{"compound": "intragranular diffusion of Th in bulk Ir", "method": "r²SCAN", "remark": "this method missed its lab check", "energy of the substitutional Th above the most stable state of Th there [eV]": 0.00, "energy of the pair of substitutional Th and a vacancy on Ir sites above the most stable state of Th there [eV]": 0.45}